Calculated properties

formula & symmetry & case & experiment & method & remark & result \\
\hline
InAlS2 & Pnma & neutral Al-on-In antisite, 32-atom cell, from the pure elements & - & MS-PBEl & doubtful: it includes the strain energy of another functional's geometry & formation energy 0.65 eV \\
Ag & - & (311) surface plane, 4.9 Å thick film & Ag (Fm-3m): mean surface energy 1.1 J/m² (at the melting point) & mBEEF & doubtful: it includes the strain energy of another functional's geometry & surface energy 0.80 J/m2 \\
Pd6Ge2S & P-62m & (10-10) surface, 6.0 Å film & - & HSE12s & - & density of states within about 0.2 eV of the Fermi level 0.355 states/eV per atom \\
CrB-type ScGa & - & - & - & WC & doubtful: it includes the strain energy of another functional's geometry & formation energy -0.63 eV/atom \\
Sr2CuO2At & R-3m, rhombohedral & - & - & r²SCAN & - & lattice constant a 4.128 Å; lattice constant c 30.06 Å \\
Nb2CoAl3 & P63/mmc, hexagonal & (10-10) surface plane, 8.9 Å thick film & - & HSE06 & - & work function 3.91 eV \\
AuAg3 & Cmcm, orthorhombic & (001) surface plane, 9.4 Å thick film & - & BLYP & doubtful: it includes the strain energy of another functional's geometry & surface energy 0.52 J/m2 \\
ZrPt2Se4Te2 & P3m1, trigonal & scandium substitutional on zirconium (Sc_Zr), 1 in every 4 substituted & - & r2SCAN+D3(BJ)-ATM & - & density of states within about 0.4 eV of the Fermi level 0.157 states/eV per atom \\
Ba2YOsO6 & Fm-3m & - & - & PBEsol & not the ground state & formation energy -2.57 eV/atom \\
LaPtPdGa2 & P4/nmm & - & - & PBEsol & without LO-TO splitting & highest zone-center phonon 221 cm-1 \\
Al2NP & P-4m2, tetragonal & neutral copper interstitial (Cu_i), relative to the pure elements, supercell of 32 atoms & - & r²SCAN & - & formation energy 1.53 eV \\
BaRu2BP & I4mm, tetragonal & (100) surface plane, 6.0 Å thick film & - & r²SCAN & - & surface energy 1.75 J/m2 \\